{"formula": "a-InGaZnO4 (cooling rate 270 K/ps)", "case": "O atom (bonded to 1 In and 2 Ga; 3.98 Å from the defect) at interstitial H (charge -1; as a hydroxyl; nearest metals Zn at 2.1 Å, Ga at 2.3 Å, Ga at 2.5 Å, In at 2.9 Å and In at 3.2 Å)", "xc": "r2SCAN", "remark": "not checked against measurements; a learned potential made the glass; metals trap two of the electrons, and in HSE06 such forms are almost never as stable as charge +1; includes a lasting rearrangement of the glass; without the cell's charged background, about 0.2 eV higher per unit of positive charge; with the core hole its sign may differ", "initial-state O 1s core-level binding energy shift relative to the O average in the defect-free film [eV]": -0.26, "initial-state chemical shift of the O 1s XPS binding energy from the same atom's defect-free value [eV]": -0.19}